According to r2SCAN+SOC, Au5BiSn4 (space group #156) has a density of states within about 0.2 eV of the Fermi level of 0.334 states/eV per atom.
According to PBEsol+SOC, UAs2 (space group P4/nmm) has a density of states within about 0.2 eV of the Fermi level of 1.723 states/eV per atom, a largest spin moment on one atom of 1.033 μB and a largest orbital moment on one atom, in size of 1.640 μB. When UAs2 (P4/nmm) is measured, the ordered moment is 1.6 μB (for U, 4.2 K).